First-principles data

Within HSE06, Zn_Hf near the a-HfO2/a-InGa3Zn2O8 interface (distance to interface 1 = 0.1 Å, in a-InGa3Zn2O8, O coordination number 6) (remark: one site in one model; this method missed its lab check) is found to have an isotropic 17O hyperfine splitting constant of the atom bearing the most spin density, in the -1 charge state of -48.4 MHz.
Zn_Al near the a-Al2O3/a-In3GaZn2O8 interface (distance to interface 2 = 1.2 Å, in a-Al2O3, O coordination number 4) was studied in HSE06 (remark: one site in one model; this method missed its lab check), where its isotropic 17O hyperfine splitting constant of the atom bearing the most spin density, in the 0 charge state equals -47.6 MHz.
Within HSE06, a vacant Ga site holding 2 added H near the interface between amorphous Al2O3 and the amorphous InGaZnO4 beneath it (2.2 angstroms inside the InGaZnO4 (amorphous) from interface 1) (remark: one site in one model; this method missed its lab check) is found to have an isotropic 17O hyperfine splitting constant of the atom bearing the most spin density, in the 0 charge state of -74.2 MHz.
O interstitial near the amorphous Al2O3/amorphous InGa3Zn2O8 interface (0.2 Å from interface 1 inside amorphous Al2O3, coordinated by 1 Ga + 1 O in the +1 charge state and by 2 Ga + 1 Zn in the -2 state) was studied in HSE06 (remark: one site in one model; its depth differs with its charge; this method missed its lab check), where its isotropic 17O hyperfine splitting constant of the atom bearing the most spin density, in the -1 charge state equals -71.8 MHz.
C_O-F complex near the a-SiO2/a-InGaZnO4 interface (5.4 angstroms inside the InGaZnO4 (amorphous) from interface 1) was studied in HSE06 (remark: one site in one model; this method missed its lab check), where its isotropic 17O hyperfine splitting constant of the atom bearing the most spin density, in the +4 charge state equals -41.0 MHz.
O interstitial near the amorphous ZrO2/amorphous SiO2 interface (0.6 Å from interface 1 in a-ZrO2, bonded to 2 O for q = +2 and to 2 Si + 1 Zr for q = -2) was studied in HSE06 (remark: one site in one model; the defect moves or rebonds away from this site; this method missed its lab check), where its isotropic 17O hyperfine splitting constant of the atom bearing the most spin density, in the +1 charge state equals -47.8 MHz.
In_Hf near the a-HfO2/a-InGaZnO4 interface (distance to interface 1 = 1.5 Å, in a-HfO2, O coordination number 6) was studied in HSE06 (remark: one site in one model; this method missed its lab check), where its isotropic 17O hyperfine splitting constant of the atom bearing the most spin density, in the 0 charge state equals -47.3 MHz.
interstitial O near the interface of SiO2 on Si0.75Ge0.25(001) strained to Si (3.7 Å into the amorphous SiO2 from interface 2, bonded to 1 O + 1 Si at charge 0, bonded to 2 Si at charge -2) was studied in HSE06 (remark: one site in one model; its depth differs with its charge; this method missed its lab check), where its isotropic 17O hyperfine splitting constant of the atom bearing the most spin density, in the -1 charge state equals -48.6 MHz.